HSEsol gives Ca2TmAgTe4 (space group Cmmm) (remark: 4f moments left out) a net magnetization of 0.00 μB per atom. rev-vdW-DF2 gives LiBiO2 (space group P4mm) a net magnetization of 0.00 μB per atom.